* α-cristobalite SiO2(101) surface with a single-silanol density of 4.9 nm⁻², reaction O-Sb(OEt)2* + O → O-Sb(OEt)(OCHMe)* + OH (hydrogen abstraction by a radical; following O-H* + Sb(OEt)3 → O-Sb(OEt)2* + EtOH; the grafted Sb is bonded to one O of the surface), surface cell area 1.63 nm²: r2SCAN+rVV10 (remark: not checked against measurements) reaction energy ΔE, separated reactants → separated products -0.55 eV
* reaction Si3H8* → SiH3SiHSiH3* + H* on Si-terminated IrSi(011) (axes b < a < c) precovered with 4.4 PF3 per nm², 1.57 nm² surface supercell: r2SCAN+rVV10//rev-vdW-DF2 (remark: not checked against measurements; an adsorbate has partly split) ΔE_rxn (species adsorbed separately) -1.31 eV
* AlH(CH3)2* → Al(CH3)2* + H* step on Al/Ni-terminated NiAl(110) carrying 2.4 preadsorbed acetylacetonate (acac) ligands per nm², 1.64 nm² cell, acac: acetylacetonate: optB88-vdW//rev-vdW-DF2 (remark: this method puts whole depositions too far uphill; an adsorbed state may be short-lived; the layer rearranges into a lower form than its reference) ΔE_rxn (species adsorbed separately) -0.52 eV
* elementary step NH3* + O* ⟶ NH2* + OH* on O-precovered Ir(111) at 9.7 O per nm², 1.03 nm² surface supercell: r2SCAN+rVV10//rev-vdW-DF2 (remark: not checked against measurements; the layer rearranges into a higher form than its reference, and a lower one may exist; the search may have missed a lower arrangement of the layer) ΔE_rxn (species adsorbed separately) 0.72 eV
* the reaction Al(CH3CH(CH2)CH3)(EtCp)* → Al(CH3CH(CH2)CH3)* + (EtCp)* on Al/Ru-terminated RuAl(110): optB88-vdW//rev-vdW-DF2 (remark: this method puts whole depositions too far uphill; an adsorbate's ring lies on the surface, and has nearly left its metal) ΔE_rxn (species adsorbed separately) -0.33 eV
* *CH2C(O)O → *CHC(O)O + *H over Rh(100): RPBE//rev-vdW-DF2 (remark: not checked against measurements) ΔE_rxn (species adsorbed separately) 0.07 eV
* silicon-rich hydrogenated amorphous silicon nitride (SiN:H) with 13% H (modelled as Si52N56H16), reaction Si-Si + NH3 → Si-NH2 + H-Si of one molecule with one Si-Si bond, mean over 3 typical bonds: PBE0-D3(BJ) on r2SCAN+rVV10 geometries (remark: the same calculation in r2SCAN+rVV10 missed its lab check on reaction energies; the glass is a bond-switching model; many such bonds gave no path) energy of reaction from the separated gas molecule and glass, negative when energetically favored 0.56 eV
* hydrogen-passivated Ge(100)-2×1 surface with one hydrogen atom on each dimer atom, etch step (*Ge)2GeH2 → the surface without it + GeH2(g) (GeH2 leaving; once the site has reacted with 1 H2), 1.28 nm² supercell: RPBE//r2SCAN+rVV10 (remark: r2SCAN+rVV10 missed its lab check on desorption) reaction energy to separated products 2.68 eV
* AlCl2I* → AlClI* + Cl* step on a θ-CuAl2(101) slab with mixed Al/Cu termination: optB88-vdW//rev-vdW-DF2 (remark: this method puts whole depositions too far uphill) ΔE_rxn (species adsorbed separately) 0.03 eV
* amorphous Y2O3, reaction Y-O + NH3 → Y-NH2 + H-O of one molecule with one Y-O bond, lowest found in a search over such bonds: r2SCAN on r2SCAN+rVV10 geometries (remark: the same calculation in r2SCAN+rVV10 missed its lab check on reaction energies; a learned potential made the glass; the search is unsure in glasses with a metal; includes a lasting rearrangement of the glass) energy of reaction from the separated gas molecule and glass, negative when energetically favored -0.32 eV
* non-crystalline AlN, reaction Al-N + CH3OH → Al-OCH3 + H-N of one molecule with one Al-N bond, for one 1.92 Å bond chosen as representative, with 4 N around the Al under attack and 4 Al around the leaving N, at 102°, 106° and 124° to the bond: PBE0-D3(BJ) on r2SCAN+rVV10 geometries (remark: the same calculation in r2SCAN+rVV10 missed its lab check on reaction energies; a learned potential made the glass; other bonds change too; the search is unsure in glasses with a metal; the molecule falls apart with no barrier; the attacked bond doesn't fully break) energy of reaction from the separated gas molecule and glass, negative when energetically favored 4.11 eV
* CH3CH2I* → C2H5* + I* on Mo(110) already carrying 4.5 × 10¹⁴ N(CH3)2/cm², 1.12 nm² surface supercell: RPBE//rev-vdW-DF2 (remark: not checked against measurements; the program warned about an electronic state; the layer rearranges into a higher form than its reference, and a lower one may exist) ΔE_rxn (species adsorbed separately) -0.72 eV